At the r2SCAN level, the (001) surface of MgYGe in I4/mmm (15.1 Å slab) shows an average nearest-neighbor distance of 2.956 Å, a slab thickness between the outermost nuclei of 12.66 Å and a closest atom–atom distance of 2.930 Å.
According to HSE06, the (010) surface of BeCd2SeTe2 in Imm2 (4.3 Å film) has an average nearest-neighbor distance of 2.502 Å, a slab thickness between the outermost nuclei of 3.990 Å and a closest atom–atom distance of 2.314 Å.
According to HSE06, the (010) surface of Y2BiSbO8 in Cmmm (10.8 Å slab) has an average nearest-neighbor distance of 2.049 Å, a slab thickness between the outermost nuclei of 9.845 Å and a closest atom–atom distance of 1.923 Å.
According to r2SCAN, the (0001) surface of Sc2Pd2Sn in R-3m (9.8 Å slab) has an average nearest-neighbor distance of 2.762 Å, a slab thickness between the outermost nuclei of 8.261 Å and a closest atom–atom distance of 2.736 Å.
According to HSE06, the (11-20) surface of AuGaS2 in R-3m (3.6 Å slab) has an average nearest-neighbor distance of 2.301 Å, a slab thickness between the outermost nuclei of 2.235 Å and a closest atom–atom distance of 2.284 Å.
According to HSE06, the (100) surface of Rh2O3(II)-type Ga2O3 (11.0 Å slab) has an average nearest-neighbor distance of 1.903 Å, a slab thickness between the outermost nuclei of 9.513 Å and a closest atom–atom distance of 1.845 Å.
According to r2SCAN, the (110) surface of TaCoNiAl in F-43m (4.2 Å slab) has an average nearest-neighbor distance of 2.409 Å, a slab thickness between the outermost nuclei of 2.198 Å and a closest atom–atom distance of 2.363 Å.
At the r2SCAN level, the (010) surface of BaCaZn in C2/m (8.9 Å slab) shows an average nearest-neighbor distance of 3.021 Å, a slab thickness between the outermost nuclei of 7.256 Å and a closest atom–atom distance of 2.459 Å.